* 2H-tungsten diselenide, defect pair of an interstitial hydrogen atom and rhenium substituting for tungsten, 2H polytype, at the measured lattice, charge +1, C2v symmetry, atom: the defect's H, with 2 W and 1 Re as neighbours: r2SCAN Einstein frequency along the stiffest axis (all other atoms fixed) 1427 cm^-1, ν̃_E (intermediate-stiffness axis, all other atoms fixed) 1133 cm^-1, Einstein-oscillator wavenumber ν̃_E for one atom vibrating along its axis of smallest force constant in an otherwise rigid lattice 845 cm^-1
* gas-phase reaction Ru(C2H5)Cp(CO)2 + SiH3NHSiH3 → Ru(N(SiH3)2)Cp(CO)2 + C2H6, second reactant: a molecular model of an imide bridge; surface modeled: silicon nitride: PBE0-D3(BJ) on a saddle from the learned potential OrbMol-v2 (remark: not checked against measurements; DFT didn't confirm this saddle) electronic energy of the transition state for step 2 of 2 on the singlet pathway relative to the separated reactants 197.6 kJ mol⁻¹
* SiO₂(101) (α-cristobalite, 4.9 single silanols/nm²), band of the antisymmetric Si-C stretch of CH3 bonded to Si (mixed with the rock of CH3 bonded to Si; skeletal bend at Si bonded to two C, N and O; one mode per cell) at the reacting site after the step O-H* + SiMe3(NC4H8) → O-SiMe2(NC4H8)* + CH4, simulation cell of 1.6 nm²: rev-vdW-DF2 (remark: the product may have lower forms) bond length averaged over the stretching bonds 1.863 Å
* near-interface Si-O bond in amorphous SiO₂/β-Ga₂O₃(2̄01), 1.7 Å into the amorphous SiO2 from interface 1, total charge 0, reaction: Si-O + a free H atom → Si• + H-O: RPBE (remark: one path at one site in one model; the bonds that change differ from those named; an end point may not be fully relaxed; a higher saddle may be missing; more than one step, with one saddle converged; the path dips below its start; the reactants have a lower arrangement; not checked against measurements) forward energy barrier 0.44 eV
* V diffusion along the (10-12)[1-210] symmetric tilt grain boundary in hcp Ru: r2SCAN (remark: this method missed its lab check; may depend on the cell's width) V interstitial/interstitialcy migration energy, [101̄1̄] direction 2.08 eV
* transition state in the aqueous oxidation of the Ge-H bond of GeH3-H by H2SO5, 3 further explicit waters, etchant at 1 mol/L, its parts already together, one-step oxidation; at this point: Ge-O forms, H-O forms, Ge-H breaks, O-O breaks and H transfer: B3LYP-D4/C-PCM interatomic distance r(Ge-H) for the bond to the departing group 1.637 Å, imaginary frequency (absolute value) 815 cm^-1, internuclear distance of the nascent Ge–O bond 3.003 Å, entering group–reaction centre–leaving group angle 7 deg
* m-hafnium oxide, defect pair of tantalum substituting for hafnium and strontium substituting for hafnium, charge -2, spin 1/2, about C1 symmetry, nucleus: O with 1 Hf at 1.98 Å, 1 Ta at 2.00 Å and 1 Sr at 2.43 Å, 2.0 Å from the atom with the most spin: DD-PBE0 on HSE06 geometries (remark: the sign means little, as η is near 1) e²qQ/h for ¹⁷O -2.06 MHz
* NH/TiN(111) (1 ML, bulk-continuation N sites), Cl atom (in ClF, which has no bond to the surface; bonded to F; accepting 2 H bonds from N) of reacted ClF3 (split into ClF2 (on Ti) and F (on Ti)), adsorbed at an areal density of 1.08/nm²: PBEsol ΔSCF on r2SCAN+rVV10 geometries (remark: not checked against measurements; an idealized termination; other products may be lower; a charge-transfer final state, so the main line may lie higher) XPS chemical shift of Cl 2p3/2 vs. Cl bonded to 3 F in ClF₃(g) (adsorbate-free surface work function added) -11.07 eV
* antipolar orthorhombic (Pbca) HfO2 with Er on 6.25% of the cation sites and compensating vacancies on 1.56% of the O sites, clamped to the polar phase's (001) plane at -2% biaxial strain, in its own lowest orientation, one quasi-random Hf30Er2O63 cell: r2SCAN+rVV10 (remark: not checked against measurements) relative energy (polar Pca2_1 film = 0) -43.7 meV per formula unit
* amorphous In-Ga oxide (In:Ga = 1:1), O atom (bonded to 1 In and 2 Ga; 3.89 Å from the defect) at interstitial H (charge -1; as H on metal; nearest metals In at 1.8 Å, In at 2.2 Å, In at 2.5 Å, Ga at 3.0 Å and Ga at 3.2 Å): r2SCAN (remark: not checked against measurements; a learned potential made the glass; usually not the lowest form at this charge; without the cell's charged background, about 0.2 eV higher per unit of positive charge; with the core hole its sign may differ) initial-state contribution to the O 1s binding energy shift from the average over O atoms in the defect-free film 0.40 eV, defect-induced initial-state shift in the O 1s binding energy of the same atom -0.09 eV
* wurtzite AlN(0001) film sandwiched between two Cr(001) electrodes under short-circuit boundary conditions, sharp-interface monodomain model, 8 cation planes, Cr (bcc, Im-3m) strained to the film's in-plane cell: RPBE on r2SCAN+rVV10 geometries (remark: not checked against measurements; sensitive to spin) Ez in the film (+z along the out-of-plane polarization) 0.2 MV/cm
* insertion channel of the gas-phase SiHCl + WF₆ reaction leading to W(SiHClF)F₅: ωB97X-D3(BJ) Hirshfeld charge on W in the product 0.82 e, Hirshfeld charge on Si in the product 0.34 e
* Mo Σ5 (001) twist GB (bcc) with Bi, 0.99 nm² per solute atom: r2SCAN (remark: not checked against measurements) free-surface segregation energy, ΔE_seg^FS, relative to substitutional solute in bulk Mo, with the solute where cleavage leaves it (negative = segregation favored) -3.70 eV
* alpha-alumina, defect pair of zinc substituting for aluminum and nitrogen substituting for oxygen, charge 0, spin 1, about C1 symmetry, nucleus: O with 3 Al at 1.83 to 1.93 Å and 1 Zn at 2.14 Å, 2.68 Å from the atom with the most spin: PBEsol on HSE06 geometries Fermi contact hyperfine coupling a_iso of ¹⁷O -7.45 MHz, anisotropic ¹⁷O hyperfine coupling constant b (A∥ = a + 2b) -7.26 MHz, e²qQ/h for ¹⁷O 1.93 MHz, spin-up minus spin-down electron count in the atom's Voronoi cell 0.089 electrons
* amorphous In-Ga oxide (In:Ga = 2:1), In atom (with a share of the trapped electrons; neighbours O at 2.07, 2.17, 2.21 and 2.59 Å; nearest metal In at 2.76 Å; 4.67 Å from the defect) at interstitial H (charge -1; as a hydroxyl; nearest metals Ga at 2.5 Å, In at 2.5 Å, In at 2.9 Å, In at 2.9 Å and Ga at 2.9 Å): r2SCAN (remark: a learned potential made the glass; metals trap two of the electrons, and in HSE06 such forms are almost never as stable as charge +1; includes a lasting rearrangement of the glass) increase in s-electron count within the atomic sphere relative to the same atom without the defect 0.15
* vanadium disilicide in P6₂22, no. 180, nitrogen diffusing interstitially: r2SCAN+rVV10 on rescaled r2SCAN geometries (remark: not checked against measurements) migration barrier for 3D diffusion without ZPE correction 1.03 eV, energy barrier to diffusion in 3D with zero-point vibrational energy from r2SCAN 0.99 eV